{"compound": "Cu4TiTe4", "space_group": "I-42m", "system": "at 4 GPa", "method": "TASK", "calculated band gap [eV]": 1.14}
{"compound": "CsLaS2 (cesium lanthanum sulfide)", "space_group": "No. 166", "method": "DFT (PBEsol)", "calculated band gap [eV]": 2.35}
{"compound": "BiRhI6 (bismuth rhodium iodide)", "space_group": "No. 5", "system": "under uniaxial strain of -0.75% in the [100] direction", "method": "HSE06+D3(BJ)", "calculated band gap [eV]": 1.78}
{"compound": "Fe2Al3", "space_group": "P-3m1", "system": "on the lattice of Fe2Ga3", "method": "optB88-vdW", "calculated band gap [eV]": 0.00}
{"compound": "Ba3As2O8", "space_group": "R-3m", "system": "on the lattice of Ba3Ta2O8", "method": "optB88-vdW", "calculated band gap [eV]": 3.98}
{"compound": "ScOCl", "space_group": "No. 59", "method": "r2SCAN+rVV10", "calculated band gap [eV]": 4.81}
{"compound": "Mg2CdZn2Te5 (magnesium cadmium zinc telluride)", "space_group": "No. 44", "method": "HSE06 hybrid DFT", "calculated band gap [eV]": 2.27}
{"compound": "CuZn2GaTe4", "space_group": "I-42m", "method": "DFT (PBEsol)", "calculated band gap [eV]": 0.70}